Calculated properties

LDA run on TiAl2 (space group P6222, no. 180) finished: density of states within about 0.2 eV of the Fermi energy = 1.230 states/eV per atom